{"compound": "trigonal CaZrSb2 (calcium zirconium antimonide)", "space_group": "P-3m1", "method": "r²SCAN", "net magnetic moment μ [μB/atom]": 0.00}
{"compound": "Cu3OCl", "space_group": "P213", "method": "HSE06", "computed direct band gap [eV]": 2.75}
{"compound": "(010) monoclinic GeSe surface", "space_group": "Cc", "method": "r2SCAN+rVV10", "surface energy σ [J/m^2]": 0.42}
{"compound": "orthorhombic Zr3FeSb3 (zirconium iron antimonide)", "space_group": "Cmc2_1", "method": "r²SCAN", "computed energy gap [eV]": 0.00}
{"compound": "Ba7CuAl17Se32", "space_group": "P1", "method": "r2SCANh", "computed band gap in the presence of spin-orbit coupling [eV]": 2.77, "ρ [g cm⁻³]": 4.08, "energy above the convex hull of competing phases [meV/atom]": 34}
{"compound": "orthorhombic SiC", "space_group": "Pnnm", "method": "HSEsol", "computed energy gap [eV]": 3.13, "lab value": "SiC (phase not stated): band gap = 3.0 eV (indirect)"}
{"compound": "Rb3MnRh2Sn5O16", "space_group": "P-1", "method": "r²SCAN", "bulk modulus B_0 [GPa]": 62}
{"compound": "NaGa3O5", "space_group": "C2/m", "method": "r²SCAN", "net magnetic moment μ [μB/atom]": 0.00}
{"compound": "BiSnI5", "space_group": "C2/m", "method": "DD-RSH-CAM with spin-orbit coupling", "computed E_g^dir − E_g (DD-RSH-CAM) [eV]": 0.02}
{"compound": "La3GdO4Cl4", "space_group": "Pmm2", "method": "HSE06", "computed direct band gap [eV]": 5.75}
{"compound": "hexagonal In2Se (indium selenide)", "space_group": "P6_3/mmc", "method": "r2SCAN+rVV10", "ΔE_f [eV per atom]": -0.36}
{"compound": "tetragonal Mn5B2As", "space_group": "I4/mcm", "method": "r²SCAN", "G-modulus [GPa]": 111, "Young's modulus of elasticity [GPa]": 256}